An O atom (neighbours Zn at 1.96 Å (which has 4 O), Zn at 1.97 Å (4 O), Zn at 1.99 Å (4 O), Zn at 2.04 Å (4 O)) in amorphous In-Zn mixed oxide with a molar In-to-Zn ratio of 1:2 (defect-free, quenched sample 2, rearranged to a lower-energy structure, broadened by 1 eV, energy axis aligned to the experimental ZnO peak) was studied in LAK with a full core hole on r2SCAN geometries (remark: not checked against measurements; a learned potential made the glass), where its O K-edge absorption cross section at the 1st of 2 peaks equals 1.10 Mb and its O K-edge XAS intensity at the top of peak 2 of 2 (as a cross section) equals 0.57 Mb.
Within r²SCAN, O-site vacancy in 1:1 Sn:Zn amorphous oxide (cation atomic ratio) (averaged over sites) (remark: a learned potential made the glass; probably too shallow; leaves out levels buried in the valence band, so may be too shallow; some of its traps are shallow in r2SCAN, and may ionise in a larger cell) is found to have an Ed − EC (filled KS defect level), q = 0 of -0.69 eV.
Within HSE, a Se dopant on an O site in ordered Hf0.5Zr0.5O2 (P2_1) (chemically ordered alloy, host site 2a with 2 Zr/1 Hf/1 O coordination, d_avg = 2.21 Å) (remark: the host's gap may be too narrow) is found to have a transition level (4+/2+) above Ev of 1.36 eV, a transition level (4+/2+) below Ec of 4.38 eV, a transition level (2+/0) above Ev of 2.12 eV and a transition level (2+/0) below Ec of 3.62 eV.
An H atom (neighbours Zn at 1.56 Å (which has 2 O), Zn at 1.99 Å (4 O); nearest O at 2.50 and 2.64 Å) at an O vacancy with one H 2.5 Å away (charge 0; as H on metal; the missing O was bonded to 1 Ga and 2 Zn; the metals nearest to the vacant site are Ga at 1.7 Å, Zn at 1.8 Å, Zn at 2.2 Å, Ga at 3.5 Å and Zn at 3.6 Å) in amorphous InGaZnO4 of low density (5.24 g/cm³) was studied in r²SCAN (remark: not checked against measurements; a learned potential made the glass; this form is never the stable one in HSE06), where its one-third of the trace of the ¹H hyperfine tensor equals 75.5 MHz, its ¹H A-tensor principal value (smallest by absolute value) equals 73.3 MHz, its middle eigenvalue of the ¹H hyperfine matrix (ordered by magnitude) equals 73.7 MHz and its principal ¹H hyperfine coupling constant of greatest magnitude equals 79.4 MHz.